Computed values

Task: estimate the r2SCAN meta-GGA result for the recoil ejection of SiHBr2 from the surface of HBr-modified Si(100) (6.8 HBr nm⁻² added to the bare p(2×2) buckled-dimer surface) (outward momentum normal to the surface imparted to the entire SiHBr2 moiety, attached via 1 Si–Si bond with its Si lying 1.29 Å beneath the topmost atom, 1.18 nm² simulation cell, 0 K).
Answer: length of its Si-Si bond to the surface (before the kick) 2.37 Å, mean Si–Br bond distance within the group prior to the kick 2.21 Å, Si-H bond length within the group before the kick 1.47 Å and Σq_Bader of the group before the kick -0.07 e